First-principles data

Compound, System, Method, Remark, Result
densified amorphous SiO2, "one triplet O2 molecule, at one cell's bottleneck, in a ring of 10 Si and 10 O atoms, centred 1.98 Å from the nearest atom of the undisturbed glass, closest contact O to O 2.37 Å, at the transition state", r2SCAN+rVV10, the glass is a bond-switching model; the search can miss sites where the gas takes an electron or reacts, "guest harm. vib. freq. (highest, glass fixed) 1590 cm⁻¹; 2nd highest harmonic vibrational wavenumber of the guest in the rigid glass 340 cm⁻¹; 3rd highest harmonic vibrational wavenumber of the guest in the rigid glass 320 cm⁻¹; 4th highest guest harmonic frequency in the frozen-host approximation 190 cm⁻¹; 5th highest guest harmonic frequency in the frozen-host approximation 150 cm⁻¹"
Ta2O5 glass, "one He atom, at the TS, bottleneck of one cell, ring = 5 Ta + 5 O, d(bottleneck center–nearest atom) = 1.84 Å in the unperturbed host, guest–host d_min = 2.37 Å for He···O", r2SCAN+rVV10, a learned potential made the glass, "guest harm. vib. freq. (highest, glass fixed) 420 cm⁻¹; 2nd highest harmonic vibrational wavenumber of the guest in the rigid glass 320 cm⁻¹"
amorphous SiN:H containing 20 at.% hydrogen (modeled as Si44N62H26), "one H2O molecule, at rest in the lowest-energy site of one cell, centered 2.04 Å from the nearest atom of the pristine glass, shortest contact O–H 1.95 Å", r2SCAN+rVV10, "the glass is a bond-switching model; for the intact gas, which may also react with the glass", "guest harm. vib. freq. (highest, glass fixed) 3790 cm⁻¹; 2nd highest harmonic vibrational wavenumber of the guest in the rigid glass 3530 cm⁻¹; 3rd highest harmonic vibrational wavenumber of the guest in the rigid glass 1610 cm⁻¹; 4th highest guest harmonic frequency in the frozen-host approximation 600 cm⁻¹; 5th highest guest harmonic frequency in the frozen-host approximation 410 cm⁻¹; 6th highest guest harmonic frequency in the frozen-host approximation 320 cm⁻¹"
carbon-doped oxide (SiCOH) with one CH3 for every three Si (amorphous Si30C10O55H30 model), "one He atom, at rest in the lowest-energy site of one cell, centered 3.09 Å from the nearest atom of the pristine glass, shortest contact He–H 3.10 Å", r2SCAN+rVV10, the glass is a bond-switching model, "guest harm. vib. freq. (highest, glass fixed) 80 cm⁻¹"
Si27C18O45H54 supercell representing low-k OSG (SiCOH) with 2 terminal methyls per 3 Si, "one Ne atom, at the transition state in the bottleneck of one simulation cell, centered 1.88 Å from the nearest atom of the unperturbed glass, shortest contact Ne···H 2.09 Å", r2SCAN+rVV10, the glass is a bond-switching model, "guest harm. vib. freq. (highest, glass fixed) 210 cm⁻¹; 2nd highest harmonic vibrational wavenumber of the guest in the rigid glass 110 cm⁻¹"
non-crystalline silicon oxycarbide containing 9 atom % C but no H (simulation cell Si42C10O64), "one NH3 molecule, at rest in the lowest-energy site of one cell, centered 2.38 Å from the nearest atom of the pristine glass, shortest contact N–Si 1.97 Å", r2SCAN+rVV10, "the glass is a bond-switching model; for the intact gas, which may also react with the glass", 7th highest guest harmonic frequency in the frozen-host approximation 800 cm⁻¹; 8th highest guest harmonic frequency in the frozen-host approximation 740 cm⁻¹; 9th highest guest harmonic frequency in the frozen-host approximation 420 cm⁻¹; 10th highest guest harmonic frequency in the frozen-host approximation 250 cm⁻¹; 11th highest guest harmonic frequency in the frozen-host approximation 220 cm⁻¹
amorphous SiO2 with one OH group per six Si atoms (Si36O75H6 model), "one H2 molecule, at one cell's bottleneck, in a ring of 9 Si and 9 O atoms, centred 1.75 Å from the nearest atom of the undisturbed glass, closest contact H to H 2.06 Å, at the transition state", r2SCAN+rVV10, the glass is a bond-switching model, "guest harm. vib. freq. (highest, glass fixed) 4440 cm⁻¹; 2nd highest harmonic vibrational wavenumber of the guest in the rigid glass 670 cm⁻¹; 3rd highest harmonic vibrational wavenumber of the guest in the rigid glass 560 cm⁻¹; 4th highest guest harmonic frequency in the frozen-host approximation 490 cm⁻¹; 5th highest guest harmonic frequency in the frozen-host approximation 390 cm⁻¹"
a-SiCN:H with 39 at.% H (modeled as Si36N22C28H54), "one H2O molecule, one cell's permeation bottleneck, transition state, inside a 13 Si/10 C/3 N ring, center 1.92 Å from the nearest original glass atom position, tightest contact 1.95 Å from H to H", r2SCAN+rVV10, "the glass is a bond-switching model; for the intact gas, which may also react with the glass", 7th highest guest harmonic frequency in the frozen-host approximation 200 cm⁻¹; 8th highest guest harmonic frequency in the frozen-host approximation 110 cm⁻¹
hydrogenated amorphous silicon carbonitride (SiCN:H) with 21% H (modelled as Si46N32C26H28), "one NO molecule, at one cell's bottleneck, centred 1.83 Å from the nearest atom of the undisturbed glass, closest contact O to H 1.93 Å, at the transition state", r2SCAN+rVV10, "the glass is a bond-switching model; the search can miss sites where the gas takes an electron or reacts; for the intact gas, which may also react with the glass; the gas reacts beyond the saddle", "guest harm. vib. freq. (highest, glass fixed) 1780 cm⁻¹; 2nd highest harmonic vibrational wavenumber of the guest in the rigid glass 370 cm⁻¹; 3rd highest harmonic vibrational wavenumber of the guest in the rigid glass 310 cm⁻¹; 4th highest guest harmonic frequency in the frozen-host approximation 160 cm⁻¹; 5th highest guest harmonic frequency in the frozen-host approximation 150 cm⁻¹"
Si4O5N2 glass, "one HF molecule, at rest in the lowest-energy site of one cell, centered 2.69 Å from the nearest atom of the pristine glass, shortest contact H–N 1.73 Å", r2SCAN+rVV10, "a learned potential made the glass; for the intact gas, which may also react with the glass", "guest harm. vib. freq. (highest, glass fixed) 3300 cm⁻¹; 2nd highest harmonic vibrational wavenumber of the guest in the rigid glass 800 cm⁻¹; 3rd highest harmonic vibrational wavenumber of the guest in the rigid glass 750 cm⁻¹; 4th highest guest harmonic frequency in the frozen-host approximation 180 cm⁻¹; 5th highest guest harmonic frequency in the frozen-host approximation 140 cm⁻¹; 6th highest guest harmonic frequency in the frozen-host approximation 70 cm⁻¹"
hydrogenated amorphous carbon (a-C:H) with 36% H (modelled as C96H54), "one CH4 molecule, at one cell's bottleneck, in a ring of 28 C atoms, centred 1.35 Å from the nearest atom of the undisturbed glass, closest contact H to H 1.75 Å, at the transition state", r2SCAN+rVV10, the glass is a bond-switching model, 7th highest guest harmonic frequency in the frozen-host approximation 1350 cm⁻¹; 8th highest guest harmonic frequency in the frozen-host approximation 1330 cm⁻¹; 9th highest guest harmonic frequency in the frozen-host approximation 1320 cm⁻¹; 10th highest guest harmonic frequency in the frozen-host approximation 590 cm⁻¹; 11th highest guest harmonic frequency in the frozen-host approximation 460 cm⁻¹; 12th highest guest harmonic frequency in the frozen-host approximation 440 cm⁻¹
Si22C22O33H66 supercell representing low-k OSG (SiCOH) with one terminal methyl per Si, "one He atom, at rest in the lowest-energy site of one cell, centered 2.59 Å from the nearest atom of the pristine glass, shortest contact He–H 2.63 Å", r2SCAN+rVV10, the glass is a bond-switching model, "guest harm. vib. freq. (highest, glass fixed) 120 cm⁻¹; 2nd highest harmonic vibrational wavenumber of the guest in the rigid glass 100 cm⁻¹; 3rd highest harmonic vibrational wavenumber of the guest in the rigid glass 60 cm⁻¹"
borophosphosilicate glass with three B and two P to 14 Si (modelled as Si28B6P4O75), "one CH4 molecule, at one cell's bottleneck, in a ring of 7 Si, 1 B, 3 P and 11 O atoms, centred 2.22 Å from the nearest atom of the undisturbed glass, closest contact H to O 2.15 Å, at the transition state", r2SCAN+rVV10, the glass is a bond-switching model, 7th highest guest harmonic frequency in the frozen-host approximation 1350 cm⁻¹; 8th highest guest harmonic frequency in the frozen-host approximation 1330 cm⁻¹; 9th highest guest harmonic frequency in the frozen-host approximation 1310 cm⁻¹; 10th highest guest harmonic frequency in the frozen-host approximation 410 cm⁻¹; 11th highest guest harmonic frequency in the frozen-host approximation 400 cm⁻¹; 12th highest guest harmonic frequency in the frozen-host approximation 350 cm⁻¹
organosilicate glass (SiCOH) with CH2 as a quarter of its bridges (modelled as Si32C16O48H32), "one triplet O2 molecule, at one cell's bottleneck, in a ring of 7 Si, 1 C and 6 O atoms, centred 2.02 Å from the nearest atom of the undisturbed glass, closest contact O to H 2.19 Å, at the transition state", r2SCAN+rVV10, the glass is a bond-switching model; the search can miss sites where the gas takes an electron or reacts, "guest harm. vib. freq. (highest, glass fixed) 1620 cm⁻¹; 2nd highest harmonic vibrational wavenumber of the guest in the rigid glass 270 cm⁻¹; 3rd highest harmonic vibrational wavenumber of the guest in the rigid glass 250 cm⁻¹; 4th highest guest harmonic frequency in the frozen-host approximation 200 cm⁻¹; 5th highest guest harmonic frequency in the frozen-host approximation 140 cm⁻¹"
Si2N2O glass, "one He atom, at rest in the lowest-energy site of one cell, centered 2.58 Å from the nearest atom of the pristine glass, shortest contact He–O 2.60 Å", r2SCAN+rVV10, a learned potential made the glass, "guest harm. vib. freq. (highest, glass fixed) 250 cm⁻¹; 2nd highest harmonic vibrational wavenumber of the guest in the rigid glass 200 cm⁻¹; 3rd highest harmonic vibrational wavenumber of the guest in the rigid glass 150 cm⁻¹"
Si32P4O74 supercell representing PSG with Si/P = 8, "one HF molecule, at the TS, bottleneck of one cell, ring = 7 Si + 7 O, d(bottleneck center–nearest atom) = 2.52 Å in the unperturbed host, guest–host d_min = 1.80 Å for H···O", r2SCAN+rVV10, the glass is a bond-switching model, "guest harm. vib. freq. (highest, glass fixed) 3700 cm⁻¹; 2nd highest harmonic vibrational wavenumber of the guest in the rigid glass 640 cm⁻¹; 3rd highest harmonic vibrational wavenumber of the guest in the rigid glass 590 cm⁻¹; 4th highest guest harmonic frequency in the frozen-host approximation 210 cm⁻¹; 5th highest guest harmonic frequency in the frozen-host approximation 180 cm⁻¹"
amorphous SiBCN with 8% H (modelled as Si28B24N54C8H10), "one CH4 molecule, at one cell's lowest site, centred 3.09 Å from the nearest atom of the undisturbed glass, closest contact H to H 2.58 Å, at rest", r2SCAN+rVV10, "the glass is a bond-switching model; for the intact gas, which may also react with the glass", "guest harm. vib. freq. (highest, glass fixed) 3110 cm⁻¹; 2nd highest harmonic vibrational wavenumber of the guest in the rigid glass 3110 cm⁻¹; 3rd highest harmonic vibrational wavenumber of the guest in the rigid glass 3100 cm⁻¹; 4th highest guest harmonic frequency in the frozen-host approximation 2980 cm⁻¹; 5th highest guest harmonic frequency in the frozen-host approximation 1540 cm⁻¹; 6th highest guest harmonic frequency in the frozen-host approximation 1540 cm⁻¹"
"SiOCN (amorphous, 11 at% H, model formula Si40O40N18C10H14)", "one HCl molecule, at one cell's bottleneck, in a ring of 9 Si, 2 C, 4 N and 3 O atoms, centred 1.8 Å from the nearest atom of the undisturbed glass, closest contact H to H 1.91 Å, at the transition state", r2SCAN+rVV10, "the glass is a bond-switching model; for the intact gas, which may also react with the glass", "guest harm. vib. freq. (highest, glass fixed) 2830 cm⁻¹; 2nd highest harmonic vibrational wavenumber of the guest in the rigid glass 540 cm⁻¹; 3rd highest harmonic vibrational wavenumber of the guest in the rigid glass 380 cm⁻¹; 4th highest guest harmonic frequency in the frozen-host approximation 230 cm⁻¹; 5th highest guest harmonic frequency in the frozen-host approximation 170 cm⁻¹"